{"formula": "defect-free fcc Cu", "case": "T = 0 K, pulled ⊥ (114), fixed transverse lattice, no shear, minimal cell (no slip possible), σ > 0 in tension", "xc": "DFT-PBEsol", "normal stress at 0% elongation [GPa]": 0.1, "normal stress at 3% elongation [GPa]": 6.0, "normal stress at 6% elongation [GPa]": 10.8, "normal stress at 9% elongation [GPa]": 14.7, "normal stress at 12% elongation [GPa]": 17.8, "normal stress at 15% elongation [GPa]": 20.2}